Calculated properties

r2SCAN gives Zn3Hg2Se5 (space group R3m) a mass per unit volume of 6.500 g cm⁻³, an average nearest-neighbour interatomic distance of 2.508 Å, a lattice parameter a of 4.134 Å, a c of 51.38 Å and an average Zn-site bond length (4 nearest neighbors) of 2.489 Å. PBEsol predicts that Tb₃ZrP₄ (space group Cmmm, #65) has a mass per unit volume of 7.017 g cm⁻³, an average nearest-neighbour interatomic distance of 2.705 Å, a lattice parameter a of 7.763 Å, a b lattice parameter of 10.94 Å, a c of 3.858 Å and an average P-site bond length (6 nearest neighbors) of 2.736 Å. r2SCAN predicts that MgMoMn₂B₄ (space group Pmmm, #47) has a mass per unit volume of 5.929 g cm⁻³, an average nearest-neighbour interatomic distance of 1.998 Å, a lattice parameter a of 2.954 Å, a b lattice parameter of 2.965 Å, a c of 8.742 Å and an average Mo-site bond length (12 nearest neighbors) of 2.342 Å. r2SCAN predicts that AgPS₂ (space group P4mm, #99) has a mass per unit volume of 4.496 g cm⁻³, an average nearest-neighbour interatomic distance of 2.266 Å, a lattice parameter a of 3.573 Å, a c of 5.871 Å and an average first-shell bond length around the P site of 2.041 Å. r2SCAN predicts that TiVNi₂Si₄ (space group I4/mmm, #139) has a mass per unit volume of 5.628 g cm⁻³ and an average nearest-neighbour interatomic distance of 2.546 Å. PBEsol predicts that UPd₂Pb₂ (space group I4/mmm, #139) has a mass per unit volume of 12.68 g cm⁻³, an average nearest-neighbour interatomic distance of 2.816 Å, a lattice parameter a of 4.396 Å, a c of 11.73 Å and an average Pb-site bond length (5 nearest neighbors) of 2.702 Å. HSE06 predicts that Cd₄Mg₃S₆Se (space group R3m, #160) has a mass per unit volume of 3.804 g cm⁻³, an average nearest-neighbour interatomic distance of 2.504 Å, a lattice parameter a of 4.119 Å, a c of 70.75 Å and an average Mg-site bond length (4 nearest neighbors) of 2.488 Å. PBEsol gives Au₆Pd₂Sn₃Sb (space group Pmm2, #25) a mass per unit volume of 11.97 g cm⁻³, an average nearest-neighbour interatomic distance of 2.802 Å, a lattice parameter a of 4.516 Å, a b lattice parameter of 5.826 Å, a c of 9.874 Å and an average Au-site bond length (10 nearest neighbors) of 2.851 Å. r2SCAN gives La₂Pd₄Sn₃Si (space group P4̄m2, #115) a mass per unit volume of 8.313 g cm⁻³, an average nearest-neighbour interatomic distance of 2.779 Å, a lattice parameter a of 4.542 Å, a c of 10.53 Å and an average first-shell bond length around the Sn site of 2.637 Å. r2SCAN gives Zr3Si (space group Pmmn) a mass per unit volume of 6.258 g cm⁻³, an average nearest-neighbour interatomic distance of 2.914 Å, a lattice parameter a of 4.848 Å, a b lattice parameter of 5.833 Å, a c of 5.662 Å and an average Zr-site bond length (12 nearest neighbors) of 3.070 Å. r2SCAN predicts that Mo₄Fe (space group I4/m, #87) has a mass per unit volume of 9.706 g cm⁻³, an average nearest-neighbour interatomic distance of 2.664 Å, a lattice parameter a of 6.922 Å, a c of 3.139 Å and an average Mo-site bond length (14 nearest neighbors) of 2.873 Å. r2SCAN gives NaZr₃O₆ (space group Cm, #8) a mass per unit volume of 5.055 g cm⁻³, an average nearest-neighbour interatomic distance of 2.101 Å, a lattice parameter a of 14.41 Å, a b lattice parameter of 3.207 Å, a c of 5.587 Å and a ∠(a, c) of the conventional cell of 92.30 degrees. PBEsol predicts that MnPt₇ (space group I4/mmm, #139) has a mass per unit volume of 19.98 g cm⁻³, an average nearest-neighbour interatomic distance of 2.724 Å, a lattice parameter a of 3.891 Å, a c of 15.60 Å and an average Pt-site bond length (8 nearest neighbors) of 2.737 Å. r2SCAN predicts that Mg3In2Pb3 (space group Immm) has a mass per unit volume of 7.451 g cm⁻³, an average nearest-neighbour interatomic distance of 3.185 Å, a lattice parameter a of 4.409 Å, a b lattice parameter of 4.594 Å, a c of 20.34 Å and an average Pb-site bond length (12 nearest neighbors) of 3.327 Å. PBEsol gives Fe4CoPb2 (space group R-3m) a mass per unit volume of 11.34 g cm⁻³, an average nearest-neighbour interatomic distance of 2.490 Å, a lattice parameter a of 4.187 Å, a c of 20.16 Å and an average Pb-site bond length (14 nearest neighbors) of 2.925 Å. r2SCAN+D3(BJ) gives simple cubic As a mass per unit volume of 6.432 g cm⁻³, an average nearest-neighbour interatomic distance of 2.684 Å, a lattice parameter a of 2.684 Å and an average first-shell bond length around the As site of 2.684 Å. Experiment gives As (grey, trigonal, R-3m) a density of 5.73 g/cm³ (298 K). PBEsol predicts that IrPd₅ (space group C2/m, #12) has a mass per unit volume of 13.87 g cm⁻³, an average nearest-neighbour interatomic distance of 2.710 Å, a lattice parameter a of 8.614 Å, a b lattice parameter of 3.873 Å, a c of 5.472 Å and a ∠(a, c) of the conventional cell of 108.1 degrees. r2SCAN gives HfPd₆Ag (space group Cmmm, #65) (Cmmm-type ordering) a mass per unit volume of 12.24 g cm⁻³, an average nearest-neighbour interatomic distance of 2.774 Å, a lattice parameter a of 5.626 Å, a b lattice parameter of 16.83 Å and a c of 7.954 Å. PBEsol gives Rh₂Au (space group P3̄m1, #164) a mass per unit volume of 15.19 g cm⁻³, an average nearest-neighbour interatomic distance of 2.656 Å, a lattice parameter a of 2.746 Å, a c of 6.745 Å and an average Au-site bond length (12 nearest neighbors) of 2.784 Å. r2SCAN gives CuO (space group P3m1, #156) a mass per unit volume of 5.915 g cm⁻³, an average nearest-neighbour interatomic distance of 1.924 Å, a lattice parameter a of 3.137 Å, a c of 13.11 Å and an average Cu-site bond length (4 nearest neighbors) of 1.936 Å. In the lab, CuO (C2/c) shows a density of 6.45 g/cm³ (298 K). PBEsol predicts that K₄HClBr₂ (space group P2/m, #10) has a mass per unit volume of 2.346 g cm⁻³, an average nearest-neighbour interatomic distance of 3.083 Å, a lattice parameter a of 7.693 Å, a b lattice parameter of 4.445 Å, a c of 7.733 Å and a ∠(a, c) of the conventional cell of 109.3 degrees. r2SCAN gives Zr2Ir2InAl (space group P-6m2) a mass per unit volume of 11.07 g cm⁻³, an average nearest-neighbour interatomic distance of 2.722 Å, a lattice parameter a of 4.593 Å, a c of 5.820 Å and an average In-site bond length (11 nearest neighbors) of 2.908 Å. PBEsol predicts that CrAu₂ (space group Pnma, #62) (remark: not the ground state) has a mass per unit volume of 15.16 g cm⁻³, an average nearest-neighbour interatomic distance of 2.772 Å, a lattice parameter a of 5.006 Å, a b lattice parameter of 4.642 Å, a c of 8.408 Å and an average Au-site bond length (12 nearest neighbors) of 2.850 Å. r2SCAN gives HfTi₃WC₅ (space group R3m, #160) a mass per unit volume of 8.824 g cm⁻³, an average nearest-neighbour interatomic distance of 2.187 Å, a lattice parameter a of 3.110 Å, a c of 38.14 Å and an average W-site bond length (6 nearest neighbors) of 2.182 Å. HSE06 gives RbYbBr₃ (space group Pm3̄m, #221) a mass per unit volume of 4.563 g cm⁻³, an average nearest-neighbour interatomic distance of 3.064 Å, a lattice parameter a of 5.660 Å and an average Rb-site bond length (12 nearest neighbors) of 4.002 Å. HSE06 gives ScAl6BN8 (space group P3m1) a mass per unit volume of 3.320 g cm⁻³, an average nearest-neighbour interatomic distance of 1.839 Å, a lattice parameter a of 3.091 Å, a c of 19.93 Å and an average Sc-site bond length (4 nearest neighbors) of 2.019 Å. r2SCAN+rVV10 predicts that GaBr₂ (space group C2/m, #12) has a mass per unit volume of 4.049 g cm⁻³, an average nearest-neighbour interatomic distance of 2.367 Å, a lattice parameter a of 9.759 Å, a b lattice parameter of 7.533 Å, a c of 5.240 Å and a ∠(a, c) of the conventional cell of 102.2 degrees. In experiments on GaBr2 (phase not stated), the density is 3.471 g/cm³. r2SCAN predicts that TiRh2Al (space group P4/mmm) has a mass per unit volume of 8.250 g cm⁻³, an average nearest-neighbour interatomic distance of 2.637 Å, a lattice parameter a of 3.100 Å, a c of 5.877 Å and an average Rh-site bond length (8 nearest neighbors) of 2.639 Å. r2SCAN predicts that LaAgS (space group P4/nmm, #129) has a mass per unit volume of 5.574 g cm⁻³, an average nearest-neighbour interatomic distance of 2.916 Å, a lattice parameter a of 4.854 Å, a c of 7.050 Å and an average S-site bond length (4 nearest neighbors) of 2.827 Å. HSE06 predicts that AgInTeSe (space group Cc, #9) (67% unlike-species pairs, P1 ordering) has a mass per unit volume of 5.730 g cm⁻³ and an average nearest-neighbour interatomic distance of 2.677 Å. r2SCAN predicts that In₃HfRh₈ (space group P3m1, #156) has a mass per unit volume of 11.46 g cm⁻³, an average nearest-neighbour interatomic distance of 2.696 Å, a lattice parameter a of 5.196 Å, a c of 8.342 Å and an average In-site bond length (16 nearest neighbors) of 3.062 Å. r2SCAN gives Sr₂CaCoS₆ (space group P2₁/c, #14) (spins antiparallel between neighbouring (001) planes) a mass per unit volume of 3.498 g cm⁻³ and an average nearest-neighbour interatomic distance of 2.471 Å.